r2SCAN+rVV10 gives the band of the wag of NH2 bonded to Si (one mode per cell) at the reacting site before the step N-H* + SiMe3(NMe2) → N-SiMe3* + HNMe2 on amorphous Si3N4 with 4.3 NH2 and 4.3 NH per nm² (1.2 nm² cell) (remark: one small patch, and a learned potential made the glass; less sure, as it couples to atoms that were held) a contrib. of named motion to band of 77 %.

r2SCAN+rVV10 gives the band of the Ti-Cl stretch of Cl bonded to Ti (mixed with the antisymmetric Hf-O stretch of O bonded to three Hf and Ti; antisymmetric Hf-O stretch of OH bonded to two Hf; one mode per cell) at the reacting site after the step O-H* + TiCl4 → O-TiCl3* + HCl on hydroxylated monoclinic HfO2(-111), with 2.3 terminal OH and 2.3 bridging OH per nm² (1.3 nm² cell) (remark: the product may have lower forms; less sure, as it couples to atoms that were held) a contrib. of named motion to band of 45 %.

r2SCAN+rVV10 gives the band of the skeletal bend at Ge bonded to three Ge and N (mixed with the motion of the slab's own bonds; torsion of CH3 bonded to N; one mode per cell) at the reacting site after the step SiMe3(NMe2) → SiMe3* + NMe2* on pristine Ge(100) in the p(2×2) asymmetric-dimer structure (cell area 1.3 nm²) (remark: the product may have lower forms) a contrib. of named motion to band of 29 %.

r2SCAN+rVV10 gives the band of the skeletal bend at Si bonded to C, two O and Si (the 2nd highest in wavenumber of 3 such; one mode per cell) at the reacting site after the step Si-H* + SiPh(OMe)3 → Si-SiPh(OMe)2* + MeOH on Si(100)-(2×1), with one H on each dimer atom (1.2 nm² cell) (remark: the product may have lower forms) a contrib. of named motion to band of 33 %.

r2SCAN+rVV10 gives the band of the skeletal bend at N bonded to two C and Hf (mixed with the Hf-N stretch of N bonded to two C and Hf; bend of OH bonded to Hf and Zr; one mode per cell) at the reacting site after the step Zr-O-H* + Hf(NMe2)4 → Zr-O-Hf(NMe2)3* + HNMe2 (earlier: ZrCl4 binds at O-H and loses Cl as HCl, then H2O replaces the grafted group's Cl with OH, releasing HCl (three times)) on α-cristobalite SiO2(101) with 4.9 single silanols per nm² (1.6 nm² cell) (remark: the product may have lower forms) a contrib. of named motion to band of 27 %.

r2SCAN+rVV10 gives the band of the skeletal bend at CH bonded to two C and Ir (mixed with the skeletal bend at Ir bonded to two C and 9 Ir; bend of CH bonded to two C and Ir; the highest in wavenumber of 3 such; 2 modes per cell) at the reacting site before the step C5H5* + H* → CpH (earlier: CpH dissociates at a bond to H) on clean Ir(111) (cell area 1.0 nm²) a contrib. of named motion to band of 59 %.

r2SCAN+rVV10 predicts that the band of the torsion of CH3 bonded to Si (mixed with the rock of CH3 bonded to Si; one mode per cell) at the reacting site after the step SiMe3(NMe2) → SiMe3* + NMe2* on clean β-Ga2O3(010) surface (cell area 1.4 nm²) (remark: the product may have lower forms; less sure, as it couples to atoms that were held) has a contrib. of named motion to band of 42 %.

r2SCAN+rVV10 gives the band of the torsion of CH3 bonded to N (the higher in wavenumber of 2 such; 6 modes per cell) at the reacting site after the step Ta(NMe2)5 → Ta(NMe2)4* + NMe2* on clean Ru(0001) (cell area 1.0 nm²) (remark: the product may have lower forms) a contrib. of named motion to band of 77 %.

r2SCAN+rVV10 gives the band of the Hf-Cl stretch of Cl bonded to Hf (one mode per cell) at the reacting site after the step O-H* + HfCl4 → O-HfCl3* + HCl on OH-terminated amorphous Al2O3 (7.2 OH nm⁻²) (cell area 1.1 nm²) (remark: one small patch, and a learned potential made the glass; other bonds also changed, which the equation doesn't show; the product may have lower forms; less sure, as it couples to atoms that were held) a contrib. of named motion to band of 78 %.

r2SCAN+rVV10 predicts that the band of the bend of OH bonded to Ga and W (the 3rd highest in wavenumber of 3 such; one mode per cell) at the reacting site after the step O-WF5* + H2O → O-WF4(OH)* + HF (earlier: WF6 binds at O-H and loses F as HF) on OH-terminated amorphous InGaZnO4 (6.9 OH nm⁻²) (cell area 1.2 nm²) (remark: one small patch, and a learned potential made the glass; the product may have lower forms) has a contrib. of named motion to band of 66 %.

r2SCAN+rVV10 gives the band of the umbrella of CH3 bonded to N (mixed with the antisymmetric deformation of CH3 bonded to N; 7 modes per cell) at the reacting site after the step Hf(NMe2)4 → Hf(NMe2)3* + NMe2* on bare AlN(10-10) (cell area 0.9 nm²) (remark: the product may have lower forms) a contrib. of named motion to band of 77 %.

r2SCAN+rVV10 gives the band of the up-and-down vibration of H bonded to three Mo (mixed with the in-plane vibration of H bonded to three Mo; one mode per cell) at the reacting site after the step H2O → OH* + H* (H2O dissociates at a bond to H) on Mo(110), with half a layer of O in threefold hollows (2×1) (1.1 nm² cell) (remark: the product may have lower forms) a contrib. of named motion to band of 57 %.

r2SCAN+rVV10 gives the band of the rock of CH3 bonded to Si (the highest in wavenumber of 3 such; 3 modes per cell) at the reacting site after the step N-H* + SiMe3(NMe2) → N-SiMe3* + HNMe2 on GaN(10-10), with one NH2 on each top Ga and one H on each top N (1.0 nm² cell) (remark: the product may have lower forms) a contrib. of named motion to band of 73 %.

r2SCAN+rVV10 gives the band of the antisymmetric deformation of CH3 bonded to Al (mixed with the antisymmetric deformation of CH3 bonded to Al and Rh; 2 modes per cell) at the reacting site before the step Cl* + AlMe2* → AlMe2Cl (earlier: AlMe2Cl monomer dissociates at its bond to Cl) on bare Rh(111) (1.0 nm² cell) a contrib. of named motion to band of 76 %.

r2SCAN+rVV10 gives the band of the skeletal bend at N bonded to Al and two C (mixed with the motion of the slab's own bonds; Al-N stretch of N bonded to Al and two C; one mode per cell) at the reacting site after the step Hf(NMe2)4 → Hf(NMe2)3* + NMe2* on clean Al(111) (cell area 1.1 nm²) (remark: the product may have lower forms) a contrib. of named motion to band of 30 %.